{"compound": "PuGa", "space_group": "Immm", "method": "r2SCAN", "nearest-neighbour spacing d(Ga–Ga) [angstrom]": 2.64, "minimum plutonium–gallium bond distance d_min [angstrom]": 3.14}
{"compound": "FeNiRhPd", "space_group": "Pmmm", "method": "r2SCAN", "elastic tensor component C44 [GPa]": 115, "elastic tensor component C55 [GPa]": 133, "elastic tensor component C66 [GPa]": 151}
{"compound": "Ag3O", "space_group": "P21/m", "method": "r2SCAN", "D(EF) [per eV per atom]": 0.13}
{"compound": "Cu2Ag3Au8", "space_group": "P2/m", "method": "r2SCAN", "number of 3d electrons per copper atom in filled states": 9.8, "Cu 3d-band center vs. EF (occupied states) [eV]": -2.55, "number of 4d electrons per silver atom in filled states": 9.9, "Ag 4d-band center vs. EF (occupied states) [eV]": -4.59, "number of 5d electrons per gold atom in filled states": 9.8, "Au 5d-band center vs. EF (occupied states) [eV]": -4.33}